Q: What does r²SCAN give for Zr5BN4 in I4/m?
A: The σ_abs/V for a small spherical nanoparticle in water at λ = 400–700 nm is 29 μm²/μm³ and the σ_abs/V for a small spherical nanoparticle in water at λ = 700–1350 nm is 7.9 μm²/μm³.

Task: estimate the r2SCAN+rVV10 result for Sr3Mg2As4 in C2/m.
Answer: σ_abs/V for a small spherical nanoparticle in water at λ = 400–700 nm 3.8 μm²/μm³ and σ_abs/V for a small spherical nanoparticle in water at λ = 700–1350 nm 0.77 μm²/μm³

Task: estimate the r²SCAN result for Sc4InSnN2 in P-6m2.
Answer: σ_abs/V for a small spherical nanoparticle in water at λ = 400–700 nm 20 μm²/μm³ and σ_abs/V for a small spherical nanoparticle in water at λ = 700–1350 nm 4.7 μm²/μm³

Task: estimate the r2SCAN+rVV10 result for RhSnTe4 in C2/m.
Answer: σ_abs/V for a small spherical nanoparticle in water at λ = 400–700 nm 11 μm²/μm³ and σ_abs/V for a small spherical nanoparticle in water at λ = 700–1350 nm 4.4 μm²/μm³

Task: estimate the r²SCAN result for URh2B2C in I4/mmm.
Answer: σ_abs/V for a small spherical nanoparticle in water at λ = 400–700 nm 13 μm²/μm³ and σ_abs/V for a small spherical nanoparticle in water at λ = 700–1350 nm 4.0 μm²/μm³

Q: What does r2SCAN+rVV10 give for La4SiPSe2 in P2/m?
A: The σ_abs/V for a small spherical nanoparticle in water at λ = 400–700 nm is 12 μm²/μm³ and the σ_abs/V for a small spherical nanoparticle in water at λ = 700–1350 nm is 8.1 μm²/μm³.

Q: What does r²SCAN give for YAg5Al7 in Imm2?
A: The σ_abs/V for a small spherical nanoparticle in water at λ = 400–700 nm is 9.8 μm²/μm³ and the σ_abs/V for a small spherical nanoparticle in water at λ = 700–1350 nm is 4.3 μm²/μm³.

Task: estimate the r²SCAN result for Y3IrPd2Al3 in P-62m.
Answer: σ_abs/V for a small spherical nanoparticle in water at λ = 400–700 nm 21 μm²/μm³ and σ_abs/V for a small spherical nanoparticle in water at λ = 700–1350 nm 7.0 μm²/μm³